Computed values

With r2SCAN+rVV10//rev-vdW-DF2, we obtain for the MoSi2(10-11) surface reaction SiHF3* → SiHF2* + F* (hexagonal crystal structure, Si-terminated slab) (remark: not checked against measurements; the surface itself rearranges; a pose with a barely broken bond is lower) a reaction energy (each species adsorbed separately) of -0.24 eV.
With ωB97M-V without VV10//ωB97X-D3(BJ), we obtain for gaseous Fe(CO) (name: carbonyliron) (remark: a ground state's spin is unsure) a dipole moment of 0.58 D.
Calculations on a substitutional Sn impurity at the Co site (SnCo) in Co1 Si2 (Fm-3m, no. 225) (chemical-potential range limited by precipitation of the pure elements or by vacancies forming spontaneously, without other compounds as competing phases) with r²SCAN (remark: not checked against measurements) yield a solution energy (Co-rich, Sn from bulk Sn) of 3.87 eV and a solution energy (Si-rich, Sn from bulk Sn) of 2.64 eV.
With B3LYP-D4/C-PCM, we obtain for the aqueous cleavage of the Si-F bond of Si(OH)F2-F by acid hydrolysis with H3O⁺ (3 further explicit waters, etchant at 1 mol/L, associative path) (remark: this method missed its lab check; probably too high, as the hydronium must stay beside the bond) a Gibbs energy rise at 25 °C (between the two points that set ωB97M-V's barrier) of 66.1 kJ/mol.
Calculations on the reaction O-H* + Ru(EtCp)2 → O-Ru(EtCp)* + EtCpH (Ru(EtCp)2 = bis(ethylcyclopentadienyl)ruthenium) at a full inhibitor layer of tris(dimethylamino)(methyl)silane (bound by SiMe(NMe2)3 + H* → SiC5H15N2* + C2H7N; 1.4 per nm²) on amorphous SiO2 with 4.1 OH per 100 Å² of surface (cell footprint 1.45 nm², gas pressure set to 10 Pa) with transition-state theory on r2SCAN+rVV10 (remark: not checked against measurements; one patch of a glass that a learned potential made; the slab has a lower form; with estimated vibrations) yield a Arrhenius activation energy of the reaction from the adsorbed state (250 °C) of 2.44 eV, a log10 of the prefactor of the reaction from the adsorbed state in s⁻¹ (250 °C) of 11.1, a log10 of the rate constant of the reaction from the adsorbed state in s⁻¹ (250 °C) of -12.5, a log10 of the reverse rate constant in s⁻¹ (250 °C) of 3.8, a Arrhenius activation energy of desorption of the gaseous product (250 °C) of 1.57 eV and a log10 of the prefactor of desorption of the gaseous product in s⁻¹ (250 °C) of 17.7.
Calculations on polar o-ZrO2 with 6.25% of the cations replaced by Ti ((111)-oriented film at -3% biaxial strain, single Zr30Ti2O64 special quasirandom structure) with PBEsol (remark: not checked against measurements) yield a lattice constant a of 5.177 Å, a lattice constant b of 4.978 Å and a lattice constant c of 5.005 Å.
With PBE0-D3(BJ)//ωB97X-D3(BJ), we obtain for the gas-phase dissociative electron attachment e⁻ + SiCl(OMe) → Si(OMe)⁻ + Cl (remark: not checked against measurements) a thermochemical threshold energy at 0 K of 4.03 eV.
With transition-state theory with Eckart tunneling on r2SCAN-D4//ωB97X-D3(BJ), we obtain for the gas-phase protolysis Rh(C2H4)2Cp + N2H4 → Rh(NH2NH)(C2H4)2 + CpH (remark: the same calculation in ωB97M-V missed its lab check on rates) a log10 of the rate constant in cm³ molecule⁻¹ s⁻¹ (100 °C, high-pressure limit) of -30.1, a log10 of the rate constant in cm³ molecule⁻¹ s⁻¹ (200 °C, high-pressure limit) of -26.9, a log10 of the rate constant in cm³ molecule⁻¹ s⁻¹ (300 °C, high-pressure limit) of -24.7 and a log10 of the rate constant in cm³ molecule⁻¹ s⁻¹ (400 °C, high-pressure limit) of -23.2.